Compound; Functional; Remark; Ta_Mo–V_Mo pair migration barrier along [001] [eV]; Ta_Mo–V_Mo pair migration barrier along [1-30] [eV]
GB diffusion of Ta in bcc Mo (along the Σ5(310)[001] STGB); r²SCAN; this method missed its lab check; 1.88; 1.88